Relaxed structures from a DFT study of interstitial Ga near the interface of amorphous SiO2 on amorphous InGaZnO4 (model 2)

They can include metastable forms and reference structures, such as a clean host or a free molecule. Learned potentials proposed many of the starting structures, and made any amorphous part.

A periodic cell (Ga21In20O150Si35Zn20, charge +3), relaxed in r2SCAN:
246
Lattice="11 0 0 0 11 0 0 0 26.7144" pbc="T T T"
O 1.729 7.329 0.047
In 8.311 5.39 0.063
O 6.414 1.194 0.256
O 7.303 3.579 0.542
Zn 5.306 10.634 0.527
Zn 10.617 3.18 0.655
O 6.885 6.777 0.741
Zn 8.157 0.982 0.944
O 6.68 9.294 0.894
O 9.449 10.567 0.9
Ga 2.304 10.804 1.086
Ga 0.531 7.972 1.197
Zn 3.374 7.961 1.325
O 9.821 7.658 1.498
O 4.048 6.253 1.699
O 3.973 0.184 1.803
O 1.246 1.163 1.752
O 9.357 2.236 1.802
Zn 2.262 2.715 1.783
O 1.343 9.443 1.89
O 8.859 5.22 2.15
O 0.734 4.186 2.161
In 8.426 9.111 2.27
Zn 10.469 0.704 2.539
Zn 10.647 5.95 2.551
In 5.822 6.581 2.612
In 7.857 3.396 2.764
O 1.368 6.994 2.757
O 3.453 3.454 2.962
In 2.804 5.396 3.214
O 3.576 8.745 3.299
Ga 4.53 10.333 3.401
O 6.524 1.99 3.457
O 7.484 7.597 3.495
O 8.923 10.748 3.473
Ga 1.731 8.602 3.737
O 6.714 5.027 3.758
O 6.318 10.181 3.774
Zn 4.708 2.426 4.012
Ga 8.439 5.931 3.977
In 0.122 3.511 4.077
O 0.169 1.514 4.263
O 4.405 6.262 4.428
O 10.111 6.551 4.433
O 3.817 0.599 4.545
Ga 7.247 0.657 4.545
O 9.14 3.974 4.465
Zn 1.885 0.805 4.644
O 0.96 9.972 4.704
O 1.574 4.689 5.114
Zn 6.859 8.668 5.137
Zn 9.949 10.907 5.215
Ga 5.661 5.115 5.422
O 1.883 7.687 5.469
O 4.5 3.624 5.6
Ga 3.738 7.576 5.625
O 8.623 1.302 5.658
O 4.98 8.94 5.91
O 8.412 9.481 6.008
O 6.648 6.707 6.108
Ga 2.749 3.639 6.227
In 0.206 6.308 6.233
O 6.195 0.894 6.279
O 2.281 1.831 6.331
In 8.996 3.228 6.505
O 6.978 4.181 6.455
Ga 1.071 9.494 6.564
In 4.352 10.972 6.572
O 10.966 10.975 6.95
O 9.492 5.301 7.085
O 4.078 6.519 7.107
O 2.713 9.791 7.279
Zn 7.902 0.404 7.382
Zn 6.142 2.639 7.351
O 10.903 3.073 7.418
Ga 7.705 5.761 7.351
O 10.877 8.27 7.407
Ga 0.821 1.494 7.508
Zn 5.643 7.692 7.555
Ga 9.031 8.792 7.582
O 2.772 4.091 7.985
O 8.037 2.259 8.174
O 1.071 6.067 8.212
O 8.148 7.381 8.345
Ga 2.981 5.935 8.461
O 4.4 0.607 8.595
O 8.399 10.102 8.748
Zn 3.338 2.454 8.911
Zn 0.153 4.417 8.861
O 5.435 8.798 9.008
O 1.659 1.399 9.125
O 5.387 3.034 9.055
O 7.187 5.208 9.085
In 3.53 9.702 9.237
Ga 0.675 7.797 9.272
O 2.588 7.703 9.54
Ga 8.707 6.139 9.833
Ga 8.608 2.673 9.874
O 4.198 5.743 9.863
Ga 5.666 4.613 9.973
O 0.528 9.568 10.005
O 9.991 1.479 10.108
Zn 9.817 10.537 10.052
O 9.494 4.359 10.177
O 10.295 7.077 10.206
In 6.973 8.898 10.383
In 5.257 1.329 10.502
Ga 0.699 1.956 10.576
O 1.036 3.808 10.785
O 3.65 2.604 10.877
O 7.36 2.122 11.128
O 3.486 10.59 11.097
Ga 3.722 7.057 11.189
O 7.873 7.083 11.186
O 6.079 10.607 11.316
O 8.707 9.713 11.513
Ga 2.729 3.905 11.683
O 5.921 4.71 11.787
In 1.554 10.106 11.759
O 5.325 7.88 11.858
Zn 10.559 4.632 11.965
O 0.899 1.088 12.148
O 2.985 5.668 12.257
In 9.652 7.935 12.264
O 2.706 8.249 12.277
In 7.583 0.345 12.508
Zn 6.977 3.375 12.704
O 10.794 6.297 12.811
In 6.709 6.384 12.804
In 4.361 9.623 12.834
Zn 1.471 7.024 13.201
O 0.3 9.069 13.284
O 2.569 3.411 13.441
O 6.178 1.849 13.483
O 8.131 4.729 13.524
O 10.368 3.435 13.614
O 8.166 7.592 13.821
O 2.45 10.465 13.813
O 8.986 0.696 13.86
In 0.974 2.078 13.966
O 5.662 10.492 14.161
In 3.471 5.056 14.294
O 5.275 6.235 14.391
Si 1.13 9.843 14.489
Si 9.216 4.098 14.588
Si 5.636 1.002 14.766
O 0.184 0.079 14.996
O 2.169 6.49 15.081
O 4.175 1.525 15.234
Si 9.538 10.969 15.16
Si 8.15 8.116 15.355
O 9.021 9.465 15.355
O 8.349 3.043 15.463
O 3.999 8.272 15.518
O 9.922 5.053 15.707
Si 5.287 7.29 15.664
O 6.572 8.225 15.736
O 1.699 2.491 15.79
O 1.396 8.888 15.75
O 6.629 1.161 16.044
Si 2.521 7.773 16.033
Si 3.231 2.425 16.17
O 3.946 4 16.16
O 9.213 0.779 16.507
Si 8.015 1.857 16.51
O 8.746 7.178 16.501
O 5.074 6.302 16.927
Si 9.479 5.859 17.047
Si 4.74 4.798 17.403
O 2.614 7.554 17.611
O 3.288 1.979 17.708
O 6.078 4.015 17.732
O 7.994 2.394 18.029
O 8.481 5.009 17.988
O 10.683 6.34 18.017
O 0.809 0.899 18.341
Si 7.497 3.848 18.497
O 3.789 4.83 18.68
Si 2.085 1.855 18.776
O 9.871 9.919 19.093
O 1.473 3.297 19.176
Si 2.651 7.983 19.169
Si 10.883 0.156 19.449
O 3.052 9.527 19.425
Si 10.901 6.676 19.595
O 1.202 7.612 19.764
O 2.868 1.151 20.019
O 3.744 7.111 19.963
O 7.349 3.887 20.097
Si 3.857 5.521 20.149
O 9.993 1.231 20.308
O 9.695 7.546 20.266
O 0.103 5.257 20.376
Si 9.288 9.104 20.406
Si 1.262 4.138 20.538
O 0.939 10.522 20.515
Si 2.535 10.64 20.489
O 7.684 9.211 20.701
O 5.254 5.274 20.865
O 2.632 4.885 20.982
Si 6.529 4.451 21.36
Si 9.476 0.644 21.731
O 0.937 3.034 21.676
O 9.798 10.014 21.711
O 7.86 0.65 21.887
O 5.604 10.223 21.87
Si 7.199 10.145 21.953
O 3.065 10.455 21.993
O 7.433 5.437 22.235
O 6.001 3.225 22.27
Si 4.408 10.709 22.818
O 10.186 1.501 22.926
Si 0.551 2.382 23.063
O 4.682 1.214 23.312
O 8.845 7.361 23.325
O 9.642 4.942 23.537
Si 8.29 5.847 23.517
O 7.551 9.603 23.461
Si 5.318 2.655 23.58
O 1.613 1.382 23.83
O 4.061 3.558 24.143
O 0.624 3.558 24.197
Si 8.694 8.708 24.172
O 4.293 9.882 24.2
O 10.114 9.444 24.396
Si 10.803 4.869 24.623
O 0.803 6.152 24.576
O 3.144 7.518 24.666
O 6.408 2.631 24.803
O 7.533 5.654 24.917
Si 4.162 8.658 25.194
Si 1.473 1.491 25.438
Si 2.123 6.517 25.414
O 5.611 7.99 25.437
Si 3.558 3.729 25.655
O 8.197 8.344 25.703
O 10.925 1.738 25.947
O 2.86 5.147 25.884
In 10.473 10.669 25.87
O 1.711 10.954 26.014
O 2.467 2.571 26.166
O 10.252 4.704 26.173
Si 6.218 2.733 26.406
Si 6.817 8.085 26.489
O 4.76 3.4 26.693
O 3.809 9.288 26.686

A periodic cell (Ga21In20O150Si35Zn20, charge +2, net moment 1 μB), relaxed in r2SCAN:
246
Lattice="11 0 0 0 11 0 0 0 26.7144" pbc="T T T"
In 8.313 5.347 0.044
O 3.756 9.222 0.027
O 1.448 7.107 0.061
O 6.368 1.188 0.276
Zn 10.636 3.195 0.608
O 7.282 3.567 0.555
Ga 0.274 8.421 0.648
Zn 5.325 10.576 0.589
O 6.938 6.75 0.736
Zn 8.133 1.054 0.935
O 6.655 9.231 0.924
O 9.359 10.611 0.941
Ga 2.402 10.695 1.077
Zn 3.003 7.732 1.283
O 9.915 7.807 1.637
O 4.108 6.284 1.697
O 9.372 2.269 1.783
Zn 2.205 2.64 1.807
O 1.577 9.187 1.8
O 4.027 0.081 1.883
O 1.321 0.982 1.858
O 0.771 4.097 2.045
O 9.006 5.254 2.102
In 8.403 9.185 2.319
Zn 10.811 6.156 2.412
Zn 10.47 0.765 2.566
In 5.861 6.668 2.608
In 7.907 3.437 2.774
O 3.464 3.374 2.949
O 1.57 6.843 2.885
In 2.959 5.333 3.268
O 6.586 2.009 3.458
O 7.538 7.629 3.514
Ga 4.55 10.291 3.499
O 8.93 10.818 3.522
O 6.796 5.08 3.714
Ga 1.664 8.521 3.725
O 3.561 8.745 3.722
O 6.362 10.178 3.792
Ga 8.552 5.971 3.889
Zn 4.761 2.411 4.007
In 0.157 3.609 3.996
O 0.204 1.606 4.275
O 4.512 6.299 4.431
O 10.201 6.573 4.411
Ga 7.311 0.673 4.543
O 9.183 4.014 4.458
O 3.853 0.634 4.563
Zn 1.905 0.814 4.588
O 0.925 9.975 4.631
O 1.62 4.678 5.129
Zn 6.916 8.68 5.191
Zn 10.009 10.939 5.225
Ga 5.745 5.151 5.395
Ga 3.768 7.721 5.51
O 4.552 3.669 5.56
O 1.836 7.747 5.568
O 8.67 1.326 5.689
O 5.079 9.006 6.005
O 8.464 9.512 6.039
O 6.679 6.736 6.15
Ga 2.802 3.638 6.212
In 0.26 6.32 6.228
O 6.233 0.939 6.283
O 2.346 1.828 6.335
O 7.038 4.209 6.444
In 9.059 3.248 6.495
Ga 1.12 9.46 6.513
In 4.378 0.033 6.582
O 0.035 10.966 6.937
O 4.026 6.63 7.041
O 9.547 5.313 7.107
Zn 6.194 2.679 7.344
O 2.737 9.854 7.271
Zn 7.931 0.427 7.384
Ga 7.755 5.79 7.357
Ga 0.881 1.487 7.493
O 10.935 3.055 7.46
O 10.904 8.296 7.459
Zn 5.602 7.713 7.558
Ga 9.076 8.82 7.609
O 2.839 4.118 7.963
O 8.073 2.289 8.18
O 1.096 6.075 8.235
Ga 3.007 5.974 8.411
O 8.21 7.399 8.375
O 4.439 0.626 8.617
Zn 0.161 4.438 8.847
O 8.408 10.127 8.773
Zn 3.365 2.488 8.912
O 5.418 3.059 9.047
O 1.695 1.412 9.132
O 7.22 5.227 9.089
O 5.438 8.775 9.06
In 3.546 9.724 9.223
Ga 0.688 7.816 9.276
O 2.601 7.742 9.552
O 4.224 5.785 9.828
Ga 8.738 6.16 9.845
Ga 8.631 2.699 9.877
Ga 5.682 4.645 9.955
O 0.53 9.582 10.041
Zn 9.836 10.557 10.067
O 10 1.495 10.151
O 9.517 4.378 10.192
O 10.338 7.076 10.25
In 7.007 8.918 10.376
In 5.288 1.345 10.492
Ga 0.721 1.968 10.569
O 1.058 3.817 10.797
O 3.689 2.631 10.881
O 7.376 2.14 11.132
O 3.503 10.603 11.098
Ga 3.734 7.082 11.167
O 7.895 7.101 11.2
O 6.101 10.622 11.336
O 8.728 9.726 11.535
Ga 2.75 3.92 11.682
O 5.92 4.734 11.778
In 1.577 10.114 11.771
O 5.337 7.886 11.876
Zn 10.588 4.658 11.958
O 0.927 1.101 12.148
O 3.009 5.684 12.248
In 9.672 7.941 12.277
O 2.727 8.263 12.29
In 7.621 0.374 12.499
Zn 6.954 3.388 12.695
In 6.708 6.403 12.804
In 4.394 9.644 12.814
O 10.807 6.301 12.855
Zn 1.487 7.046 13.201
O 0.317 9.07 13.308
O 2.577 3.432 13.445
O 6.193 1.848 13.494
O 8.115 4.739 13.521
O 10.361 3.447 13.609
O 8.172 7.6 13.835
O 2.463 10.476 13.828
O 9.009 0.735 13.865
In 0.972 2.096 13.952
O 5.657 10.489 14.192
In 3.476 5.077 14.293
O 5.283 6.241 14.413
Si 1.147 9.854 14.506
Si 9.202 4.103 14.575
Si 5.641 1.004 14.775
O 0.191 0.084 15.012
O 2.181 6.504 15.099
O 4.179 1.536 15.24
Si 9.546 10.997 15.166
Si 8.163 8.133 15.363
O 8.991 9.507 15.35
O 8.33 3.054 15.454
O 4.016 8.268 15.588
O 9.9 5.051 15.704
Si 5.297 7.277 15.7
O 1.688 2.489 15.783
O 6.592 8.2 15.78
O 1.418 8.907 15.776
O 6.628 1.17 16.061
Si 2.526 7.777 16.067
Si 3.218 2.422 16.17
O 3.93 3.996 16.169
O 9.219 0.808 16.513
Si 8.013 1.878 16.514
O 8.823 7.23 16.504
Si 9.46 5.86 17.038
O 5.089 6.276 16.955
Si 4.703 4.785 17.427
O 2.585 7.544 17.648
O 3.254 1.954 17.705
O 6.008 3.974 17.82
O 8.383 5.059 17.94
O 7.997 2.432 18.029
O 10.674 6.253 18.032
O 0.775 0.854 18.34
Si 7.468 3.868 18.515
O 3.705 4.84 18.669
Si 2.048 1.815 18.769
O 9.864 9.845 19.042
O 1.427 3.257 19.163
Si 2.596 7.951 19.214
Si 10.834 0.108 19.437
O 2.994 9.49 19.491
Si 10.854 6.615 19.606
O 1.14 7.57 19.79
O 2.832 1.119 20.016
O 3.68 7.072 20.019
O 7.379 3.926 20.122
Si 3.798 5.478 20.16
O 9.613 7.478 20.221
O 9.891 1.15 20.274
Si 9.214 9.043 20.333
O 0.06 5.203 20.399
Si 1.216 4.074 20.541
O 0.881 10.521 20.541
Si 2.478 10.626 20.531
O 7.599 9.184 20.573
O 5.206 5.202 20.839
O 2.586 4.818 20.992
Si 6.518 4.465 21.375
O 0.898 2.944 21.65
O 9.714 9.922 21.648
Si 9.402 0.553 21.71
O 5.484 10.205 21.76
O 7.786 0.558 21.873
Si 7.078 10.072 21.851
O 2.985 10.475 22.048
O 7.355 5.532 22.23
O 6.037 3.229 22.3
Si 4.371 10.676 22.825
O 10.131 1.426 22.875
Si 0.494 2.293 23.039
O 4.721 1.173 23.309
O 7.334 9.427 23.327
O 8.9 7.375 23.362
O 9.579 4.92 23.453
Si 8.268 5.883 23.501
Si 5.328 2.628 23.59
O 1.569 1.332 23.825
O 0.523 3.482 24.149
O 4.052 3.515 24.134
Si 8.576 8.759 24.115
O 4.297 9.824 24.196
O 9.814 9.769 24.261
O 0.787 6.072 24.443
Si 10.745 4.824 24.535
O 3.019 7.555 24.733
O 6.402 2.62 24.824
O 7.526 5.674 24.904
Si 4.111 8.638 25.245
Si 1.478 1.453 25.442
Si 2.023 6.468 25.392
O 5.548 7.93 25.479
Si 3.535 3.72 25.641
O 8.134 8.388 25.661
O 2.855 5.149 25.835
In 10.503 10.556 25.935
O 10.945 1.654 25.995
O 1.852 10.966 26.011
O 2.426 2.592 26.143
O 10.215 4.679 26.087
Si 6.185 2.722 26.426
Si 6.791 8.052 26.489
O 4.733 3.404 26.688

A periodic cell (Ga21In20O150Si35Zn20, charge +2, net moment 1 μB), relaxed in r2SCAN:
246
Lattice="11 0 0 0 11 0 0 0 26.7144" pbc="T T T"
In 0.013 9.171 0.03
O 1.27 6.858 0.107
Zn 8.918 1.119 0.184
O 6.93 1.354 0.155
O 3.566 9.09 0.157
Zn 10.585 3.382 0.523
O 7.199 3.859 0.559
O 6.687 6.843 0.689
O 6.763 9.417 0.818
Zn 5.837 0.079 0.986
O 9.695 10.56 0.988
Ga 2.546 10.57 1.115
Zn 2.771 7.653 1.266
O 9.982 7.837 1.304
Zn 2.23 2.707 1.535
Ga 0.026 6.288 1.582
O 3.921 6.22 1.729
O 4.2 0.063 1.841
O 9.449 2.341 1.752
O 0.826 4.302 1.799
O 1.48 9.177 1.787
O 9.236 5.433 1.957
O 1.607 0.944 2.054
In 8.474 9.198 2.099
Zn 10.598 0.745 2.388
In 7.897 3.422 2.645
In 5.737 6.68 2.56
O 1.289 6.751 2.924
O 3.173 3.231 3.115
In 2.877 5.326 3.325
O 6.584 2.003 3.396
O 7.52 7.684 3.363
Ga 4.516 10.255 3.509
O 6.817 5.118 3.567
Ga 1.501 8.519 3.623
O 8.988 10.623 3.634
Ga 8.616 6.066 3.704
O 3.406 8.791 3.719
O 6.341 10.188 3.735
In 0.136 3.807 3.755
Zn 4.803 2.47 3.973
Zn 2.145 1.383 4.117
O 0.26 1.793 4.092
O 9.204 4.215 4.338
O 4.486 6.352 4.398
O 3.904 0.678 4.51
Ga 7.29 0.658 4.514
O 0.471 9.748 4.609
O 9.903 7.016 4.654
Zn 9.62 8.931 4.679
Zn 10.261 0.486 5.119
O 1.558 4.774 5.106
Zn 6.773 8.639 5.084
Ga 5.787 5.2 5.295
O 4.554 3.759 5.481
O 1.767 7.78 5.526
Ga 3.674 7.776 5.478
O 8.657 1.433 5.595
O 5.002 9.063 5.931
O 6.624 6.774 6.121
O 8.332 9.381 6.056
O 6.248 0.954 6.246
O 2.372 1.935 6.21
Ga 2.802 3.745 6.166
In 0.232 6.364 6.234
In 9.083 3.365 6.42
O 7.057 4.254 6.362
In 4.326 0.112 6.533
Ga 1.051 9.52 6.474
O 0.055 0.096 6.857
O 3.952 6.721 7.019
O 9.52 5.378 7.134
O 2.681 9.906 7.211
Zn 7.959 0.522 7.348
Zn 6.219 2.732 7.291
Ga 7.713 5.842 7.334
Ga 0.951 1.591 7.41
O 10.945 3.127 7.404
Zn 5.542 7.775 7.51
O 10.847 8.377 7.465
Ga 9.01 8.835 7.674
O 2.837 4.193 7.923
O 8.098 2.37 8.112
O 1.06 6.131 8.243
Ga 2.976 6.043 8.401
O 8.115 7.434 8.413
O 4.406 0.657 8.57
O 8.402 10.225 8.719
Zn 0.131 4.48 8.832
Zn 3.374 2.568 8.873
O 5.41 3.081 8.986
O 5.4 8.822 9.025
O 1.708 1.485 9.07
O 7.2 5.218 9.054
In 3.499 9.764 9.17
Ga 0.653 7.858 9.269
O 2.572 7.785 9.544
Ga 8.608 2.73 9.838
O 4.216 5.83 9.798
Ga 8.7 6.165 9.837
Ga 5.653 4.658 9.928
O 0.502 9.627 10.021
O 9.978 1.527 10.117
Zn 9.799 10.59 10.06
O 9.495 4.402 10.184
O 10.281 7.131 10.223
In 5.258 1.351 10.445
In 6.922 8.882 10.404
Ga 0.705 1.992 10.509
O 3.707 2.695 10.838
O 1.037 3.839 10.767
O 7.348 2.148 11.084
Ga 3.716 7.106 11.149
O 3.474 10.634 11.055
O 7.862 7.083 11.208
O 6.06 10.636 11.325
O 8.677 9.721 11.495
Ga 2.724 3.942 11.654
In 1.557 10.132 11.749
O 5.9 4.739 11.751
Zn 10.564 4.664 11.948
O 5.328 7.902 11.855
O 0.909 1.123 12.09
O 2.993 5.704 12.225
In 9.639 7.949 12.262
O 2.72 8.287 12.274
In 7.596 0.388 12.465
Zn 6.923 3.387 12.668
O 10.794 6.316 12.82
In 6.687 6.39 12.811
In 4.372 9.677 12.778
Zn 1.469 7.067 13.179
O 0.303 9.072 13.289
O 2.543 3.441 13.41
O 6.169 1.841 13.472
O 8.081 4.739 13.514
O 10.332 3.468 13.597
O 9.008 0.727 13.815
O 8.16 7.581 13.837
O 2.437 10.501 13.795
In 0.932 2.1 13.9
O 5.626 10.482 14.182
In 3.444 5.076 14.272
O 5.256 6.231 14.406
Si 1.134 9.861 14.486
Si 9.168 4.104 14.571
Si 5.607 1 14.755
O 0.169 0.082 14.988
O 2.159 6.517 15.068
Si 9.524 10.993 15.129
O 4.143 1.532 15.211
O 8.959 9.508 15.313
O 8.289 3.029 15.408
Si 8.163 8.117 15.365
O 4.017 8.249 15.616
O 1.633 2.48 15.733
O 9.845 5.028 15.734
Si 5.287 7.244 15.712
O 6.596 8.145 15.803
O 1.426 8.922 15.755
O 6.592 1.161 16.042
Si 3.159 2.405 16.132
O 3.874 3.977 16.141
Si 2.512 7.773 16.055
O 9.189 0.797 16.476
Si 7.983 1.865 16.481
O 8.88 7.257 16.507
O 5.072 6.222 16.951
Si 9.396 5.844 17.068
Si 4.641 4.739 17.417
O 2.535 7.504 17.631
O 3.167 1.93 17.662
O 5.912 3.886 17.839
O 8.222 5.082 17.88
O 7.985 2.431 17.987
O 10.561 6.154 18.146
O 0.738 0.756 18.397
Si 7.398 3.839 18.486
O 3.616 4.809 18.636
Si 2.008 1.75 18.768
O 1.375 3.162 19.235
Si 2.567 7.895 19.202
O 9.861 9.747 19.25
O 2.975 9.433 19.467
Si 10.841 0.032 19.552
Si 10.845 6.524 19.704
O 1.123 7.5 19.791
O 2.876 1.069 19.96
O 3.644 7.016 20.009
O 7.367 3.855 20.096
Si 3.769 5.421 20.136
O 9.892 1.105 20.34
O 9.675 7.395 20.432
O 0.09 5.118 20.496
Si 2.54 10.594 20.518
Si 1.229 3.969 20.627
Si 9.28 8.957 20.587
O 0.942 10.504 20.636
O 5.215 5.169 20.737
O 2.618 4.717 21.017
O 7.687 9.003 20.956
Si 6.494 4.423 21.328
Si 9.36 0.556 21.776
O 0.953 2.849 21.768
O 9.796 9.947 21.834
O 7.739 0.492 21.906
O 3.184 10.485 21.972
O 7.349 5.496 22.156
Si 7.226 9.957 22.21
O 5.951 3.212 22.256
O 5.636 9.796 22.318
O 9.997 1.49 22.933
Si 4.401 10.566 22.996
Si 0.423 2.231 23.142
O 4.926 1.043 23.388
O 9.583 4.925 23.379
Si 8.239 5.853 23.439
O 8.865 7.355 23.364
Si 5.359 2.573 23.586
O 7.818 9.664 23.713
O 1.351 1.171 23.982
O 3.985 3.299 24.141
O 0.444 3.432 24.23
O 0.887 5.973 24.373
Si 8.877 8.624 24.362
O 3.86 9.873 24.353
Si 10.731 4.841 24.476
O 6.47 2.771 24.771
O 7.453 5.593 24.805
O 10.304 9.165 24.833
O 3.07 7.356 24.953
O 5.536 8.22 25.398
Si 3.971 8.646 25.37
Si 2.02 6.254 25.485
Si 1.169 1.216 25.594
Si 3.474 3.434 25.653
O 8.172 8.105 25.779
O 2.792 4.87 25.901
O 10.156 4.865 26.029
O 10.736 1.733 26.156
O 2.34 2.32 26.192
O 1.527 10.769 26.237
Si 6.332 2.813 26.38
Si 6.714 8.176 26.467
O 4.723 3.075 26.67
In 8.249 5.622 26.675

A periodic cell (Ga21In20O150Si35Zn20, charge +2, net moment 1 μB), relaxed in r2SCAN:
246
Lattice="11 0 0 0 11 0 0 0 26.7144" pbc="T T T"
O 4.777 3.445 0.038
O 3.965 9.006 0.09
Ga 0.101 8.746 0.294
O 6.357 1.193 0.52
Zn 10.443 3.18 0.542
O 7.293 3.642 0.566
O 6.671 6.705 0.638
Zn 5.327 10.496 0.561
O 6.888 9.315 0.727
O 10.085 10.312 0.854
Zn 2.837 7.714 1.224
O 9.983 7.682 1.304
Ga 2.381 10.725 1.264
Zn 2.163 2.79 1.59
O 9.261 2.183 1.746
O 3.98 6.298 1.718
O 1.481 9.18 1.708
Zn 7.652 0.905 1.938
O 0.624 4.101 1.917
O 4.08 10.989 1.899
O 8.958 5.353 2.021
Zn 10.878 6.076 1.952
In 8.632 9.035 2.12
O 1.476 1.059 2.16
Zn 10.512 0.728 2.364
In 5.767 6.692 2.561
In 7.93 3.571 2.713
O 3.297 3.434 2.925
O 1.443 6.803 2.851
O 8.802 10.835 3.154
In 2.909 5.404 3.333
O 6.555 2.086 3.389
O 7.477 7.724 3.37
Ga 1.487 8.508 3.633
Ga 4.47 10.278 3.563
O 6.785 5.166 3.679
O 3.402 8.79 3.73
Ga 8.562 6.108 3.802
O 6.285 10.332 3.837
Zn 4.639 2.479 3.88
In 0.145 3.599 3.906
Zn 1.792 0.856 4.324
O 0.017 1.615 4.263
O 9.201 4.137 4.402
O 4.478 6.396 4.419
O 3.767 0.714 4.496
O 10.04 6.867 4.491
O 0.753 9.994 4.521
Ga 6.986 0.83 4.729
Zn 9.876 0.022 5.075
O 1.547 4.701 5.084
Zn 6.88 8.758 5.084
Ga 5.711 5.229 5.337
O 4.491 3.749 5.443
O 1.722 7.797 5.513
Ga 3.66 7.828 5.48
O 8.521 1.373 5.602
O 4.988 9.13 5.93
O 8.403 9.618 5.965
Ga 2.755 3.666 6.15
O 6.639 6.828 6.098
In 0.16 6.388 6.179
O 2.298 1.85 6.264
O 6.06 1.07 6.36
In 9.008 3.32 6.411
O 6.981 4.281 6.402
Ga 0.993 9.518 6.415
In 4.148 0.193 6.55
O 10.912 0.027 6.844
O 3.951 6.742 7.005
O 9.484 5.35 7.136
O 2.607 9.895 7.216
Ga 7.692 5.873 7.319
Zn 7.911 0.508 7.385
Ga 0.808 1.519 7.4
Zn 6.149 2.803 7.38
O 10.878 3.099 7.364
O 10.826 8.356 7.429
Zn 5.544 7.835 7.462
Ga 9.007 8.888 7.535
O 2.844 4.167 7.892
O 8.042 2.361 8.123
O 1.038 6.109 8.172
O 8.146 7.475 8.341
Ga 2.954 6.026 8.359
O 4.315 0.671 8.6
O 8.354 10.181 8.725
Zn 0.031 4.5 8.751
Zn 3.281 2.546 8.891
O 7.154 5.288 9.047
O 5.373 8.813 9.023
O 1.603 1.474 9.054
O 5.368 3.09 9.075
Ga 0.628 7.853 9.218
In 3.469 9.741 9.163
O 2.539 7.769 9.508
Ga 8.577 2.731 9.844
O 4.167 5.815 9.79
Ga 8.687 6.2 9.8
Ga 5.636 4.695 9.944
O 0.488 9.613 10.007
Zn 9.793 10.576 10.021
O 9.934 1.518 10.122
O 9.455 4.409 10.155
O 10.289 7.103 10.204
In 6.95 8.927 10.335
In 5.188 1.347 10.477
Ga 0.66 1.997 10.523
O 0.992 3.84 10.778
O 3.593 2.638 10.856
O 7.329 2.164 11.097
Ga 3.693 7.101 11.129
O 3.465 10.618 11.054
O 7.854 7.119 11.176
O 6.06 10.643 11.303
O 8.685 9.735 11.483
Ga 2.675 3.941 11.659
In 1.539 10.136 11.737
O 5.89 4.756 11.765
O 5.304 7.894 11.845
Zn 10.533 4.669 11.931
O 0.881 1.121 12.102
O 2.976 5.699 12.221
In 9.637 7.96 12.241
O 2.692 8.281 12.245
In 7.602 0.399 12.438
Zn 6.927 3.402 12.674
O 10.766 6.316 12.816
In 6.686 6.419 12.789
In 4.366 9.658 12.768
Zn 1.456 7.045 13.147
O 0.294 9.073 13.28
O 2.536 3.446 13.424
O 6.19 1.844 13.469
O 8.083 4.739 13.538
O 10.332 3.456 13.598
O 8.978 0.68 13.839
O 8.162 7.587 13.827
O 2.439 10.488 13.788
In 0.94 2.097 13.921
O 5.618 10.482 14.165
In 3.465 5.076 14.258
O 5.272 6.229 14.404
Si 1.133 9.852 14.475
Si 9.179 4.096 14.581
Si 5.625 0.996 14.743
O 0.174 0.076 14.985
O 2.159 6.507 15.036
Si 9.53 10.958 15.139
O 4.167 1.555 15.186
O 8.32 3.022 15.442
Si 8.165 8.097 15.364
O 9.016 9.456 15.355
O 4.013 8.251 15.578
O 9.882 5.016 15.739
Si 5.292 7.259 15.695
O 1.423 8.909 15.746
O 1.663 2.463 15.758
O 6.592 8.175 15.779
O 6.606 1.146 16.037
Si 2.514 7.759 16.019
Si 3.196 2.413 16.131
O 3.889 3.997 16.156
O 9.198 0.763 16.487
Si 7.999 1.838 16.491
O 8.807 7.187 16.516
O 5.079 6.253 16.95
Si 9.448 5.828 17.078
Si 4.72 4.746 17.399
O 2.562 7.458 17.591
O 3.269 1.915 17.655
O 6.044 3.925 17.703
O 8.005 2.374 18.015
O 8.386 5.016 17.99
O 10.64 6.235 18.102
O 0.854 0.768 18.436
Si 7.456 3.804 18.492
O 3.81 4.746 18.709
Si 2.144 1.743 18.79
Si 2.664 7.876 19.148
O 1.528 3.166 19.244
O 9.978 9.78 19.309
O 3.072 9.423 19.369
Si 10.991 0.037 19.6
Si 10.942 6.533 19.671
O 1.244 7.477 19.795
O 3.781 7.028 19.937
O 3.016 1.042 19.973
O 7.298 3.807 20.094
Si 3.888 5.444 20.174
O 0.154 5.104 20.429
O 9.797 7.403 20.442
O 10.093 1.107 20.46
Si 2.697 10.543 20.484
Si 1.329 4.002 20.609
Si 9.441 8.963 20.641
O 1.102 10.468 20.649
O 5.267 5.215 20.927
O 2.676 4.801 21.021
O 7.861 9.046 21.051
Si 6.595 4.46 21.392
O 1.066 2.885 21.757
Si 9.633 0.521 21.898
O 10.014 9.899 21.912
O 3.377 10.32 21.911
O 8.025 0.507 22.123
O 7.577 5.544 22.064
Si 7.449 9.983 22.326
O 5.866 9.951 22.408
O 6.181 3.328 22.469
Si 4.534 10.652 22.961
O 10.341 1.376 23.088
O 4.801 1.219 23.183
Si 0.712 2.275 23.181
O 9.702 4.768 23.395
Si 8.404 5.753 23.423
O 9.145 7.23 23.448
Si 5.39 2.632 23.668
O 8.049 9.556 23.808
O 1.759 1.3 23.972
O 4.099 3.498 24.214
O 0.689 3.482 24.252
O 0.856 6.065 24.36
O 4.14 9.991 24.38
Si 10.835 4.808 24.525
Si 9.043 8.456 24.472
O 7.539 5.464 24.734
O 3.172 7.505 24.675
O 6.389 2.45 24.947
O 10.365 9.169 25.139
O 5.743 8.116 25.217
Si 4.192 8.635 25.242
Si 2.06 6.523 25.333
Si 1.597 1.347 25.593
In 9.543 0.217 25.734
Si 3.57 3.757 25.714
O 8.293 7.867 25.807
O 2.835 5.178 25.874
O 0.072 1.665 26.102
O 10.209 4.74 26.051
O 2.089 10.963 26.203
O 2.471 2.614 26.256
Si 6.801 8.026 26.424
Si 6.215 2.68 26.547
O 1.382 7.322 26.578
In 8.248 5.447 26.656
